Calculated properties

Rb3Mn2F7 [I4/mmm, No. 139] by spin-polarised G₀W₀@HSE06 => margin from the conduction edge up to the lowest empty d level by G0W0 from HSE06 2.32 eV
MgP2 [Pna21], (100) surface by DFT (r2SCAN) => surface energy 0.55 J/m²